Computed values

* Mo12As3P [Fm-3]: PET-MAD-S 1.6 (machine-learned potential) wavenumber of the lowest-lying optical phonon at the Brillouin zone centre (negative if imaginary) 83.61 1/cm
* BeCd$_{2}$SSe$_{2}$ [Imm2, #44]: PBEsol wavenumber of the lowest-lying optical phonon at the Brillouin zone centre (negative if imaginary) 37.49 1/cm